Computed values

Compound & Space group & Case & Theory & Remark & net magnetic moment of the vacancy supercell relative to the pristine supercell [μB] \\
\hline
ErY2CuO6 & P1 & neutral O vacancy & r2SCAN meta-GGA & 4f moments left out & 2 \\
Ni$_4$GeSi$_3$ & P2$_1$/m, No. 11 & neutral Ni vacancy (VNi) & r2SCAN meta-GGA & - & 0.00 \\